Calculated properties

Calculations on a H–O defect pair (H_{i}–O_{i}) in InGaZnO4 (#10) (row-ordered Ga/Zn, q = 0, S = 1/2, approximately C1 symmetry) with DD-PBE0 on HSE06 geometries (remark: this charge is never the stable one) yield a net spin magnetization summed over all Ga sites of -0.01 electrons, a net spin magnetization summed over all H sites of 0.00 electrons, a net spin magnetization summed over all In sites of 0.00 electrons, a net spin magnetization summed over all O sites of 1.00 electrons and a net spin magnetization summed over all Zn sites of 0.01 electrons. With r2SCAN on HSE06 geometries, we obtain for interstitial Ti in wurtzite GaN (P63mc) (charge +3, spin 1/2, about Cs symmetry) a net spin magnetization summed over all Ga sites of 0.08 electrons, a net spin magnetization summed over all N sites of 0.10 electrons and a net spin magnetization summed over all Ti sites of 0.81 electrons.